First-principles data

[rev-vdW-DF2//r2SCAN+rVV10] hydroxylated (-111) surface of monoclinic HfO2 with terminal and bridging OH coverages of 2.3 and 2.3 nm⁻², respectively, reaction aniline → NHPh* + H* (by N-H scission), surface cell area 1.31 nm² (remark: r2SCAN+rVV10 missed its lab check on barriers; the reference surface relaxed to a lower form; the surface rearranged as it relaxed): apparent barrier (transition state vs. separated reactants) = -0.59 eV
[RPBE] O at the Σ5 (001) twist grain boundary in bcc Mo, 1.01 solute atoms per nm² (remark: the same calculation in r2SCAN missed its lab check): E_seg at the most stable site (reference: most stable site in bulk Mo, negative = bound) = -2.39 eV
[ωB97M-V/SMD//B3LYP-D4] aqueous cleavage of the Si-O bond of Si(CH3)3-OSi(OH)3 (a cluster model of a silylated oxide or low-k film) by water, pure water, 3 explicit water molecules added, direct reaction, no adduct formed (remark: this method missed its lab check): ΔG‡ at 25 °C (maximum rise in G from the reactants or any prior minimum) = 144.5 kJ/mol, decadic logarithm of the Eyring–Polanyi rate per bond in s⁻¹ at 25 °C in neat water = -12.5
[transition-state theory on optB88-vdW//r2SCAN+rVV10] a-SiO2 slab with 4.1 surface OH per nm², reaction [C2H3O2]* + Mo(PhEt)2 → [C2H3O2]Mo(PhEt)* + PhEt (Mo(PhEt)2 = bis(ethylbenzene)molybdenum) at a full inhibitor layer of acetic acid (bound by AcOH + OH* → C2H3O2* + H2O; 3.4 per nm²), surface cell area 1.45 nm², p = 10 Pa (remark: not checked against measurements; from a constrained structure, not a true saddle; one patch of a glass that a learned potential made; the separated products may be too high; the slab has a lower form; with estimated vibrations): common logarithm of the net per-site reaction rate in s⁻¹ at 150 °C, competition from other reactions ignored = -15.0, common logarithm of the net per-site reaction rate in s⁻¹ at 250 °C, competition from other reactions ignored = -12.5, common logarithm of the net per-site reaction rate in s⁻¹ at 350 °C, competition from other reactions ignored = -10.7
[r2SCAN-D4//ωB97X-D3(BJ)] gas-phase dissociative electron attachment e⁻ + mmp → CH3OCH2C(O)CH3⁻ + CH3, parent molecule: 1-methoxy-2-methyl-2-propoxyl radical (remark: not checked against measurements): E_th (thermochemical, 0 K) = 0.69 eV
[DFT-HSE06] baddeleyite (ZrO2), N_O–V_O, minimum-energy configuration at every charge state (remark: the supercell may bias an open shell's anisotropy; not checked against measurements): lowest principal value of the force dipole tensor at defect charge q = 0 (positive when it dilates the crystal) = -1.3 eV, median of the three elastic dipole tensor eigenvalues for the defect with charge 0 (positive when the crystal tends to expand) = -0.7 eV, largest principal value of the elastic dipole tensor in charge state 0 (positive for lattice expansion) = 1.2 eV
[DFT-r2SCAN] a-InGaZnO (In:Ga:Zn = 2:1:1), O atom (bonded to 1 In and 2 Ga at 1.86 to 2.08 Å), defect-free, melt-quenched sample 5 (remark: such values missed their lab check; a learned potential made the glass): C_Q(¹⁷O) = 4.81 MHz, η (EFG) = 0.22
[DFT-r2SCAN] an O vacancy with added N near the interface of amorphous HfO2 on amorphous In2O3, 5.4 Å into the amorphous HfO2 from interface 1 (remark: one site in one model; includes a wider rearrangement of the stack; not checked against measurements): binding energy of N relative to a free N atom (positive if bound), charge state +1 before and after binding = 4.98 eV
[optB88-vdW//rev-vdW-DF2] the reaction Co(iPr-amd)* + H* → Co* + HiPr-amd* on Al/Co-terminated CoAl(110), HiPr-amd: N,N'-diisopropylacetamidine, iPr-amd: N,N'-diisopropylacetamidinate (remark: the same calculation in rev-vdW-DF2 missed its lab check; the program warned about an electronic state; the saddle is only one stage's, and another may be higher; DFT didn't follow the whole path): activation energy E_a (reference: reactants adsorbed separately) = 1.51 eV
[DFT (LDA)] Sc-doped wurtzite AlN with Sc on 25% of cation sites, (0001) thin film under 0% biaxial strain, one quasirandom Al36Sc12N48 supercell (remark: not checked against measurements): open-circuit LA velocity along c, v_L^D = 9.11 km/s
[rev-vdW-DF2] P replacing one S atom in isolated 1L puckered SnS (remark: not checked against measurements): formation energy when neutral (from black P and α-S) = 1.89 eV
[r2SCAN+rVV10] (Ca, Nb) co-doped monoclinic HfO2 (P21/c) with 3.12% Ca and 6.25% Nb on the cation sites, fully relaxed, single Hf29Nb2CaO64 SQS: monoclinic angle β = 99.2 degrees, cell volume divided by the number of cation sites = 34.23 Å3
[r2SCAN+rVV10] copper cluster containing 2 atoms, supported on ruthenium(0001), lowest in energy among the flat-lying isomers: d_min(Cu-Cu) in the cluster = 2.51 Å, shortest adsorbate–Ru(surface) distance = 2.47 Å, cluster net charge from Bader analysis = 0.09 e, total Hirshfeld spin moment of the cluster = 0.0 Bohr magnetons, adhesion energy from a single-point free-cluster reference at the supported geometry (positive if bound) = 5.56 eV
[B2GP-PLYP-D3(BJ)//ωB97X-D3(BJ)] the gas-phase dissociative ionization e⁻ + Zr(SiH3)Cl3 → ZrCl3⁺ + SiH3 + 2 e⁻ (remark: not checked against measurements): E_th (thermochemical, 0 K) = 10.25 eV
[PW6B95-D3(BJ)//ωB97X-D3(BJ)] reactant complex of the gas-phase abstraction Ru(C6H6)(chd) + Cl → Ru(cyclo[CH2CHCHCHCHCH])(C6H6) + HCl, doublet; chd: 1,3-cyclohexadiene (remark: not checked against measurements): enthalpy relative to the separated reactants at 298 K = -169.7 kJ/mol
[DFT-r2SCAN] Cu [Fm-3m], point defect Hf_Cu: defect relaxation volume (216-site supercell) = 11.1 Å3, shortest defect–Cu distance = 2.62 Å, Bader net charge of the hafnium atom forming the defect = 1.55 e
[r2SCAN+rVV10//rev-vdW-DF2] Ti(CH3)Cl3* + AlCl3* ⟶ Ti(CH3)Cl2* + AlCl4* step at the Al-terminated γ-TiAl (110) slab (remark: the same calculation in rev-vdW-DF2 missed its lab check; the slab's lower magnetic state isn't used; further bonds break past the saddle; the top lies below the separated reactants or products): activation energy E_a (reference: reactants adsorbed separately) = 0.79 eV
[rev-vdW-DF2//r2SCAN+rVV10] F-covered 4H-SiC(0001) with one adatom bound to each topmost Si, etch step (*C)3SiF + HF(g) → (*C)2SiF2 + *CH (HF breaking the Si-C back bond), cell area 0.98 nm² (remark: r2SCAN+rVV10 missed its lab check on barriers; on the hexagonally stacked one of this polytype's two terraces): activation energy from the adsorbed state = 2.61 eV, E(TS) − E(separated reactants) = 2.53 eV, activation energy of the reverse reaction = 1.23 eV
[rev-vdW-DF2] Hf(HN(CH3)2)(NH2)Cp adsorbed on Hf/N-terminated HfN(100) (remark: this method missed its lab check; the program warned about an electronic state): formation energy relative to Hf(s), CH4(g), NH3(g) and H2(g) = 4.30 eV
[transition-state theory on rev-vdW-DF2//r2SCAN+rVV10] a-Ta2O5 slab with 4.7 surface OH per nm², reaction O-H* + Hf(NMe2)4 → O-Hf(NMe2)3* + HNMe2 (Hf(NMe2)4 = tetrakis(dimethylamido)hafnium), surface cell area 1.27 nm², p = 10 Pa (remark: this method missed its lab check on sticking probabilities; an upper limit; no saddle was found; one patch of a glass that a learned potential made; the slab has a lower form; with estimated vibrations): common logarithm of the net per-site reaction rate in s⁻¹ at 150 °C, competition from other reactions ignored = 4.1, common logarithm of the net per-site reaction rate in s⁻¹ at 250 °C, competition from other reactions ignored = 4.1, common logarithm of the net per-site reaction rate in s⁻¹ at 350 °C, competition from other reactions ignored = 4.0, common logarithm of the net per-site reaction rate in s⁻¹ at 450 °C, competition from other reactions ignored = 4.0
[DFT-r2SCAN] LuNiP [P63/mmc]: lattice parameter a = 3.828 Å, lattice constant c = 15.014 Å
[r2SCAN ΔSCF on r2SCAN+rVV10 geometries] clean (100)-oriented TiN surface, In atom (bonded to 3 C, and to N of the surface) of intact adsorbed InMe3, adsorbed at a surface density of 0.86 × 10¹⁴ per cm² (remark: not checked against measurements): initial-state part of the In 3d5/2 shift (relative to In bonded to 3 C in gaseous InMe3, after adding the adsorbate-free surface's work function) = -0.57 eV
[PBE0-D3(BJ)//ωB97X-D3(BJ)] gas-phase dissociative electron attachment e⁻ + Al(acac)2 → Al(acac)⁻ + acac, acac: acetylacetonato (remark: not checked against measurements): E_th (thermochemical, 0 K) = 4.04 eV
[PBE0-D3(BJ)//ωB97X-D3(BJ)] gaseous ReS, name: rhenium monosulfide (remark: a ground state's spin is unsure): relative electronic energy of the quartet state (sextet = 0) = 0.46 eV